Calculated properties

| compound | space group | theory | magnetic moment per atom [μB/atom] |
|---|---|---|---|
| V5O6 | P-1 | r²SCAN+U | 0.00 |
| WAs$_2$ | C2/m, #12 | r²SCAN+rVV10 | 0.00 |